Formula & Symmetry & expt. & Functional & Result \\
\hline
Li$_2$MnTiO$_4$ & #74 & - & r²SCAN+U & density ρ 3.90 g/cm3; signed distance to the hull of all other phases (positive above) 73 meV per atom \\
InVO2F4 & P-1 & - & r²SCAN+rVV10 & density ρ 4.52 g/cm3; signed distance to the hull of all other phases (positive above) 19 meV per atom; atomization energy per atom 4.84 eV per atom \\
KVB2O6 & Cmc21 & - & r²SCAN & density ρ 2.55 g/cm3; signed distance to the hull of all other phases (positive above) 75 meV per atom; atomization energy per atom 5.99 eV per atom \\
rutile HfO2 & P42/mnm & HfO2 (monoclinic, P21/c): cohesive energy 7.6959 eV per atom (0 K); HfO2 (phase not stated): density 10.108 g/cm³ (X-ray diffraction) & r²SCAN+rVV10 & density ρ 9.34 g/cm3; atomization energy per atom 7.94 eV per atom \\
Sr3Al2N4 & Pnna & Sr3Al2N4 (orthorhombic): density 4.38 g/cm³ (single crystal, calculated from lattice parameters) & r²SCAN & density ρ 4.39 g/cm3; signed distance to the hull of all other phases (positive above) -31 meV per atom; atomization energy per atom 4.74 eV per atom \\
SnTe2 & P-3m1 & - & r²SCAN & density ρ 6.03 g/cm3; signed distance to the hull of all other phases (positive above) 48 meV per atom; atomization energy per atom 2.73 eV per atom; N(E$_F$) 0.29 per eV per atom \\
neodymium pyrosilicate & #2 & Nd2Si2O7 (type A (tetragonal), P41): density 5.38 g/cm³ (293 K, pyknometer) & HSE06 & density ρ 5.42 g/cm3; signed distance to the hull of all other phases (positive above) -23 meV per atom \\
CdZn$_3$O$_4$ & #4 & - & r²SCAN+rVV10 & density ρ 6.10 g/cm3; signed distance to the hull of all other phases (positive above) 35 meV per atom; atomization energy per atom 3.74 eV per atom \\
KLiSiB$_3$ & #166 & - & r²SCAN+rVV10 & density ρ 1.83 g/cm3; signed distance to the hull of all other phases (positive above) 56 meV per atom; atomization energy per atom 4.53 eV per atom \\
Fe$_4$BeGeB$_2$ & #140 & - & r²SCAN & density ρ 7.07 g/cm3; signed distance to the hull of all other phases (positive above) 66 meV per atom; atomization energy per atom 4.99 eV per atom; N(E$_F$) 0.23 per eV per atom \\
Hf$_2$Ti$_4$AuC$_4$Cl$_3$ & #12 & - & PBEsol & density ρ 7.43 g/cm3; signed distance to the hull of all other phases (positive above) 74 meV per atom; N(E$_F$) 0.24 per eV per atom \\
RbCoSe$_2$ & #15 & - & r²SCAN+rVV10 & density ρ 4.47 g/cm3; signed distance to the hull of all other phases (positive above) 33 meV per atom; atomization energy per atom 3.53 eV per atom \\
Ni3Cd2Sn & Fmm2 & - & r²SCAN & density ρ 8.81 g/cm3; signed distance to the hull of all other phases (positive above) 70 meV per atom; atomization energy per atom 3.26 eV per atom; N(E$_F$) 0.46 per eV per atom \\
CoV2O4 & Fd-3m & density 5.02 g/cm³ (spinel, X-ray density) & r²SCAN & density ρ 5.14 g/cm3; signed distance to the hull of all other phases (positive above) 14 meV per atom; atomization energy per atom 5.89 eV per atom; N(E$_F$) 0.57 per eV per atom \\
SrLa$_2$GaHf$_5$Se$_3$S$_{10}$ & #12 & - & r²SCAN & density ρ 5.98 g/cm3; signed distance to the hull of all other phases (positive above) 37 meV per atom; atomization energy per atom 5.58 eV per atom; N(E$_F$) 0.27 per eV per atom \\
MgMoB4 & Immm, No. 71 & - & r²SCAN & density ρ 5.13 g/cm3; signed distance to the hull of all other phases (positive above) -3 meV per atom; atomization energy per atom 5.70 eV per atom; N(E$_F$) 0.22 per eV per atom \\
Lu$_3$Mg$_2$GaGe$_2$O$_{12}$ & #142 & - & r²SCAN & density ρ 7.17 g/cm3; signed distance to the hull of all other phases (positive above) -11 meV per atom; atomization energy per atom 5.98 eV per atom \\
CaY$_7$Si$_8$Te$_{24}$ & #146 & - & r²SCAN+rVV10 & density ρ 4.87 g/cm3; signed distance to the hull of all other phases (positive above) 50 meV per atom; atomization energy per atom 4.13 eV per atom; N(E$_F$) 0.27 per eV per atom \\
Sc$_3$Zr$_6$C$_8$ & #146 & - & r²SCAN & density ρ 5.46 g/cm3; signed distance to the hull of all other phases (positive above) 33 meV per atom; atomization energy per atom 7.16 eV per atom; N(E$_F$) 0.13 per eV per atom \\
titanium(IV) oxide & #139 & TiO2 (rutile, P42/mnm): density 4.23 g/cm³ (from specific gravity) & r²SCAN+U & density ρ 3.71 g/cm3; signed distance to the hull of all other phases (positive above) 53 meV per atom \\
Ni$_2$Ga$_2$Ge & #164 & - & r²SCAN & density ρ 8.00 g/cm3; signed distance to the hull of all other phases (positive above) 52 meV per atom; atomization energy per atom 4.06 eV per atom; N(E$_F$) 0.28 per eV per atom \\
IrCu$_3$ & #13 & - & r²SCAN & density ρ 12.89 g/cm3; atomization energy per atom 4.67 eV per atom; N(E$_F$) 0.413 per eV per atom \\
BaCu$_2$GeS$_4$ & #152 & BaCu2GeS4 (trigonal): density 4.32 g/cm³ (directly measured, not X-ray) & r²SCAN & density ρ 4.46 g/cm3; signed distance to the hull of all other phases (positive above) -3 meV per atom; atomization energy per atom 4.15 eV per atom \\
NiCu2ZnSb2 & I212121 & - & r²SCAN+rVV10 & density ρ 8.10 g/cm3; signed distance to the hull of all other phases (positive above) 70 meV per atom; atomization energy per atom 3.49 eV per atom; N(E$_F$) 0.33 per eV per atom \\
CaZr$_{20}$Nb$_6$N$_{27}$ & #225 & - & r²SCAN & density ρ 7.30 g/cm3; signed distance to the hull of all other phases (positive above) 56 meV per atom; atomization energy per atom 7.00 eV per atom; N(E$_F$) 0.30 per eV per atom \\
LiMg$_4$Zn$_2$AlO$_8$ & #139 & - & r²SCAN+rVV10 & density ρ 4.45 g/cm3; signed distance to the hull of all other phases (positive above) 30 meV per atom; atomization energy per atom 5.08 eV per atom \\
Hf$_4$TeSe$_7$ & #156 & - & r²SCAN+rVV10 & density ρ 7.39 g/cm3; signed distance to the hull of all other phases (positive above) 6 meV per atom; atomization energy per atom 5.48 eV per atom \\
PbBe$_2$(PO$_4$)$_2$ & #14 & density 4.504 g/cm³ (hurlbutite type, calculated from X-ray cell, X-ray diffraction) & r²SCAN & density ρ 4.48 g/cm3; signed distance to the hull of all other phases (positive above) -57 meV per atom; atomization energy per atom 5.62 eV per atom \\
WMoGaB$_2$ & #59 & - & r²SCAN & density ρ 11.13 g/cm3; signed distance to the hull of all other phases (positive above) 32 meV per atom; atomization energy per atom 6.11 eV per atom; N(E$_F$) 0.21 per eV per atom \\
Ni$_7$Ti$_9$O$_{24}$ & #146 & - & r²SCAN & density ρ 5.00 g/cm3; signed distance to the hull of all other phases (positive above) 69 meV per atom; atomization energy per atom 6.11 eV per atom; N(E$_F$) 0.31 per eV per atom \\
La$_2$SiC & #63 & - & r²SCAN & density ρ 5.57 g/cm3; signed distance to the hull of all other phases (positive above) 214 meV per atom; atomization energy per atom 5.40 eV per atom; N(E$_F$) 0.41 per eV per atom \\
Ta3Au2C2 & P63/mmc & - & r²SCAN & density ρ 16.08 g/cm3; signed distance to the hull of all other phases (positive above) 66 meV per atom; atomization energy per atom 7.00 eV per atom; N(E$_F$) 0.40 per eV per atom \\